r2SCAN+rVV10 predicts that a (21-31)-oriented Ho₂FeAl₃ surface (R-3m) has an electron work function of 3.55 eV. DFT-r2SCAN predicts that a (331)-oriented L21 Ni₂TaGa surface (no spin) has an electron work function of 4.78 eV. DFT-r2SCAN predicts that the (31-2) surface of Ti5CN4 (C2/m) has an electron work function of 2.97 eV. DFT-r2SCAN predicts that a (001)-oriented Gd₂Cu₂As₃O surface (P4/nmm) has an electron work function of 5.05 eV. DFT-r2SCAN gives the (103) surface of TbMn2Ge2 (I4/mmm) an electron work function of 3.93 eV. DFT-r2SCAN predicts that a (20-21)-oriented β-ThSi₂ surface has an electron work function of 3.90 eV. r2SCAN+rVV10 gives a (110)-oriented CuS₂Br₆ surface (P-1) an electron work function of 5.88 eV. DFT-r2SCAN predicts that a (001)-oriented TiCu₃Zn surface (Cmcm) has an electron work function of 4.47 eV. DFT-r2SCAN gives a (001)-oriented Ti₄O₅ surface (I4/m) an electron work function of 2.01 eV. DFT-r2SCAN gives the (110) surface of Mn2Co3Al (Cmmm) an electron work function of 4.32 eV. DFT-r2SCAN predicts that the (001) surface of Hf2CuGe2 (C2/m) has an electron work function of 4.78 eV. DFT-r2SCAN gives a (102)-oriented La₄Cu₃Sb₈ surface (I-42m) an electron work function of 4.06 eV. r2SCAN+rVV10 gives a (31-1)-oriented Sc₃Te₂S₂ surface (C2/m) an electron work function of 4.10 eV. DFT-r2SCAN gives a (10-13)-oriented MnCo₃Ge₂ surface (P-3m1) an electron work function of 4.56 eV. DFT-r2SCAN gives the (122) surface of Zr12Tl3Sn (Pmmm) an electron work function of 3.63 eV. DFT-r2SCAN predicts that a (113)-oriented PaSc₃Os₄ surface (P4/mmm) has an electron work function of 3.75 eV.